| Crystal | Space group | Case | Functional | HSE06 migration barrier of interstitial H along the lowest-energy path [eV] |
|---|---|---|---|---|
| rutile GeO2 | P42/mnm | ion: H, by: interstitial, directions: 1 | HSE06 (on a learned potential's structures, which DFT didn't relax again where its forces were small, with any size correction from that potential's own relaxations, and in HSE06's lattice) | 0.72 |